DFT results

At the r2SCAN+rVV10 level, MoSnS2Se2 (Pm) (remark: without LO-TO splitting) shows a highest optical phonon frequency at Γ of 364 cm-1.

At the SCAN+rVV10 level, orthorhombic ordered BaTe₀.₂Se₀.₈ (Immm) shows a harmonic mean of the directional hole effective masses of 0.553 m0.

According to LDA, orthorhombic Si₂Se (Cmcm) (under 2 GPa pressure) has a lowest zone-centre optic mode frequency (negative when imaginary) of 55.22 cm-1.

At the GGA-PBEsol level, tetragonal V₃Zn (P4/mmm) shows a ρ(300 K) of 37 μΩ cm.